Calculations on an extra Ta atom in organosilicate glass (SiCOH) with CH2 as a quarter of its bridges (charge +3, mean over cells' lowest sites) with r²SCAN (remark: this method missed its lab check; the glass is a bond-switching model) yield a nearest-neighbor distance of Ta of 1.70 Å.
Calculations on P on Zn's site in MgZnO2 (Pmc21) (an ordered alloy) with r²SCAN with HSE06 band edges (remark: an unsure finite-size correction; the host's gap may be too narrow) yield a (3+/+) defect level above the top of the valence band of 3.14 eV and a (3+/+) defect level below the bottom of the conduction band of 0.72 eV.
With rev-vdW-DF2 on r²SCAN+rVV10 geometries, we obtain for one O₂ molecule on a freestanding single h-BN layer with a 10-atom fused double-ring pore whose 8 rim atoms are each mono-H-terminated (the two faces of the relaxed defect are inequivalent, one labelled upper) (remark: r2SCAN+rVV10 missed its lab check on the few such cases measured; bonds of the sheet break open; the molecule pulls one of the sheet's atoms from its place; one such state, which may not be the lowest) a chemisorbed-state energy referenced to the gas phase of -2.13 eV.
Calculations on gaseous RhMe (name: methylrhodium) with binary-encounter-Bethe (BEB) theory on G0W0 levels//ωB97X-D3(BJ) (remark: not checked against measurements; a ground state's spin is unsure) yield a maximum total ionisation cross section by electron impact of 11.3 Å² and an electron energy at which the ionization cross section peaks of 69 eV.
Calculations on In on Si's site near the interface of amorphous SiO2 on amorphous InGaZnO4 (0.2 Å into the amorphous SiO2 from interface 1, at a site bonded to 4 O) with HSE06 (remark: one site in one model; this method missed its lab check; includes rebonding) yield a vertical CTL (0 → -1) referenced to the VBM of a-InGaZnO₄ of 2.86 eV, a Franck-Condon relaxation energy in charge state -1 after the vertical transition from 0 of 1.74 eV and a mass-weighted atomic displacement on charge capture or emission, ΔQ (0/-1) of 5.3 amu^½ Å.
Calculations on the reaction Si-H* + LaCp3 → Si-La(C5H5)2* + CpH (ligand exchange on a hydrogen-ended surface) on hydrogen-passivated Si(100)-2×1 surface with one H bonded to each dimer Si atom (computational cell spanning 1.18 nm^2) with RPBE//r²SCAN+rVV10 (remark: not checked against measurements) yield a binding energy of the reactant to the surface (negative if bound) of 0.48 eV, an energy of reaction ΔEr (reactants and products both separated) of 1.27 eV, an energy of the separated products relative to the separated reactants for the best site identified of 1.32 eV, a reaction energy from isolated reactants to adsorbed products (before desorption) of 1.60 eV and a desorption energy of the gaseous byproduct of -0.33 eV.
With r²SCAN ΔSCF on r²SCAN+rVV10 geometries, we obtain for a Zn atom (in HOZn; bonded to O, and to 2 O of the surface) of the adsorbed product of the step O-ZnEt* + OH → O-Zn(OH)* + Et (earlier: ZnEt2 binds at O-H and loses Et as C2H6) on hydroxylated wurtzite ZnO(0001), with 5.6 bridging OH per nm² (coverage 0.92 per nm²) (remark: its lab check passed, but had no case like this; the slab has an unscreened polarization field; the slab's own field lowers the top's lines by roughly 0.2 eV against the substrate's; its calibration, in a metal, may not carry over; the product may have lower forms) a Zn 2p3/2 BE (vs. E_vac of the adsorbate-free surface, one-point calibration to experiment) of 1025.02 eV.
Calculations on the reaction O-AlMe2* + AcOH → O-AlMe(OAc)* + CH4 (co-reactant's ligand exchange; following O-H* + AlMe3 → O-AlMe2* + CH4; the grafted Al is bonded to one O and one OH of the surface) on α-cristobalite SiO₂(101) surface with 4.9 single silanol groups/nm² (computational cell spanning 1.63 nm^2) with RPBE//r²SCAN+rVV10 (remark: r2SCAN+rVV10 missed its lab check on barriers) yield an Ea (from the adsorbed state) of 0.38 eV, a ΔETS (vs. separated reactants) of -0.03 eV and a back-reaction barrier from the surface-bound products of 1.54 eV.
With r²SCAN, we obtain for substitutional W on the Sc site at the Al₃Sc(111)/Ti(0001) coincidence interface (interfacial solute density of one atom per 0.87 nm², 1:4 surface cells in coincidence at 0°, titanium layer strained by -1.6% and -1.6%) (remark: this method missed its lab check; an idealized interface, with no sites tried inside the Ti; the conductor would break within itself first) a solute-induced change in the work of separation per solute atom in the Rice-Wang model, solute on the Al₃Sc side after fracture (negative = embrittling) of 0.07 eV and a W_sep(segregated) − W_sep(clean) per unit area, solute on the Al₃Sc fracture surface of 0.01 J/m^2.
Calculations on a free-standing (-111) film of 6 cation layers cut from monoclinic (P21/c) ZrO2 (bare, doped with 1 Nb for Zr and 1 N for O per 44 Å² cell, dopants in the middle layers) with one-shot HSE06 on r²SCAN+rVV10 orbitals and geometries (remark: not checked against measurements) yield a solution energy of Nb taking up monoclinic NbON and giving off monoclinic ZrO₂ of 0.582 eV per Nb.
Calculations on the Fe_Ga-Zn_Ga complex in β-gallium oxide (No. 12) (charge +1, spin 3/2, on the Ga site with 4 O at a mean 1.84 Å and the Ga site with 6 O at a mean 2.00 Å, about C1 symmetry, nucleus: Ga with 6 O at 1.91 to 2.16 Å, 3.09 Å from the atom with the most spin) with PBEsol on HSE06 geometries (remark: the ground state is unsure) yield a Voronoi spin population of the atom of 0.009 electrons.
Calculations on the Fe_Ga-Ge_Ga complex in gallium nitride (charge 0, spin 2, about C1 symmetry, nucleus: Ga with 4 N at 1.92 to 1.96 Å, 3.15 Å from the atom with the most spin, the higher in isotropic coupling's size of 2 such) with PBEsol on HSE06 geometries yield an e²qQ/h for ⁶⁹Ga of -7.19 MHz and a Voronoi spin population of the atom of 0.010 electrons.
Calculations on an extra Ag atom in ordinary-density amorphous SiO₂ built by bond switching (q = +1, average of the lowest-energy sites of the cells) with r²SCAN (remark: the glass is a bond-switching model) yield a q_Bader(Ag) of 0.77 e and a M_tot of 0.0 Bohr magnetons.
Calculations on the reaction Ta(N(CH3)2)5(NH)* → Ta(HN(CH3)2)(N(CH3)2)4N* on N-terminated ε-TaN(10-11) with r²SCAN+rVV10//rev-vdW-DF2 (remark: this method puts whole depositions too far uphill) yield a reaction energy with each species adsorbed separately of -0.03 eV.
With ωB97X-D3(BJ), we obtain for the bimolecular gas-phase exchange HfCl₄ + BBr₃ → HfBrCl₃ + BBr₂Cl a reaction entropy ΔSr (298 K, 1 bar) of 18.3 J/(mol K) and a ZPE correction to ΔH_rxn of 0.5 kJ mol⁻¹.
Calculations on the reaction cyclo[CH(SiI2)CHCHCHCH]* → (Cp)* + SiI2* on Si-terminated Mo5Si3(110) with rev-vdW-DF2 (remark: this method missed its lab check) yield an Ea from the adsorbed reactant of 0.92 eV.
With RPBE//r²SCAN+rVV10, we obtain for the reaction PH3(g) → PH2* + H* (dissociative adsorption; PH2 goes to the Ga atom and H to the N atom) at two bonded surface atoms (bare Ga and bare N) on clean GaAs(110) (1.35 nm² cell) (remark: not checked against measurements) an E_ads of the unreacted molecule (negative = bound) of -0.22 eV, an E_rxn (product vs. separated reactants) of -1.06 eV and an E_rxn at the most stable site found (product vs. separated reactants) of -1.32 eV.
Calculations on the Ga_Al-Hᵢ complex in θ-alumina (No. 12) (charge 0, spin 1/2, on the Al site with 4 O at a mean 1.77 Å, about C1 symmetry, nucleus: Al with 6 O at 1.82 to 2.02 Å, 4.32 Å from the atom with the most spin) with HSE06 (remark: this charge is never the stable one) yield an aluminum-27 nuclear quadrupole coupling eQV_zz/h of -5.21 MHz, an asymmetry of the EFG tensor of 0.86, a Voronoi spin population of the atom of 0.005 electrons, a PAW-sphere s spin population of the atom of 0.002 electrons, an integrated p spin density inside the atomic PAW sphere of 0.003 electrons and an integrated d spin density inside the atomic PAW sphere of 0.001 electrons.
Calculations on the reaction H2S(g) → S(surface) + H2(g) on S-covered TiN(100) at a coverage of 2.8 S atoms/nm², starting from the clean surface (in-plane supercell area: 0.71 nm2) with r²SCAN+rVV10 (remark: not checked against measurements; a rebuilt layer, which a real surface needn't reach) yield an average ΔE of reaction over the coverage range from zero to the present coverage of -0.75 eV.
With G0W0@ωB97X-D3(BJ)//ωB97X-D3(BJ), we obtain for gaseous PtBr(CO)2 (name: bromodicarbonylplatinum) (remark: not checked against measurements) a BE of occupied level 1 (levels counted from the highest, degeneracies grouped) of 8.5 eV, a BE of occupied level 2 (levels counted from the highest, degeneracies grouped) of 9.6 eV, a BE of occupied level 3 (levels counted from the highest, degeneracies grouped) of 10.1 eV, a BE of occupied level 4 (levels counted from the highest, degeneracies grouped) of 10.4 eV, a BE of occupied level 5 (levels counted from the highest, degeneracies grouped) of 10.6 eV and a BE of occupied level 6 (levels counted from the highest, degeneracies grouped) of 10.9 eV.
Calculations on the point defect Cᵢ in monoclinic zirconia (total spin moment of 0 μB in the 0 charge state and 1 μB in the -1 charge state, with a metastable structure in the 0 charge state) with r²SCAN (remark: one charge is never the lowest (negative U); this method missed its lab check) yield a (0/-) defect level above the top of the valence band of 2.90 eV and a (0/-) defect level below the bottom of the conduction band of 1.26 eV.
With ωB97M-V/SMD//B3LYP-D4, we obtain for the aqueous cleavage of the Sn-O bond of Sn(OH)3-OSn(OH)3 (a cluster model of SnO2) by H2PO4⁻ (3 further explicit waters, etchant at 1 mol/L, a path on which the metal first binds the new group) (remark: this method missed its lab check; rough, as its top isn't a saddle; the metal has fewer neighbors than in many solids, so may react far more easily than its film; the metal may hold too few waters; ωB97M-V's barriers on metals are below measured ones; forms with a further bridge, which can be much lower, were left out) a log10 of the Eyring rate constant per bond (s⁻¹) at 25 °C and 1 M etchant of 5.2.
With r²SCAN molecular dynamics, we obtain for one impact of a neutral 25 eV Ar atom on β-Si₃N₄(0001) with a density of 6.0 nm⁻² F and 6.0 nm⁻² NH (impinging normally, impact parameters 0.15 Å (H, 0.7 Å above the top) and 0.52 Å (N, 0.2 Å below the top), slab 0 K) (remark: one trajectory, not a mean) a minimum projectile–F separation during the impact of 2.42 Å, a minimum projectile–H separation during the impact of 1.29 Å, a minimum projectile–N separation during the impact of 1.86 Å, a minimum projectile–Si separation during the impact of 2.42 Å, a maximum Si recoil energy in the slab of 1.78 eV and a maximum N recoil energy in the slab of 4.61 eV.
Calculations on a Ga atom (neighbours O at 1.83, 1.83, 1.86 and 1.87 Å; nearest metal In at 2.97 Å; 3.98 Å from the defect) at an O vacancy holding one H (charge 0; as H on metal; the missing O was bonded to 1 In and 2 Ga; nearest metals Ga at 1.7 Å, In at 2.2 Å, Ga at 2.9 Å, Ga at 3.2 Å and Ga at 3.6 Å) in non-crystalline In–Ga–Zn oxide with [In]:[Ga]:[Zn] = 1:4:1 with LAK on r²SCAN geometries (remark: not checked against measurements; a learned potential made the glass; it may ionize in a larger cell; the isotropic part lacks core polarization; this form is never the stable one in HSE06) yield a ⁶⁹Ga Fermi-contact hyperfine constant of 116 MHz, a ⁶⁹Ga hyperfine tensor eigenvalue closest to zero of 113 MHz, a ⁶⁹Ga hyperfine coupling Ayy (intermediate-magnitude principal value) of 113 MHz and a largest-magnitude principal value of the ⁶⁹Ga hyperfine tensor of 122 MHz.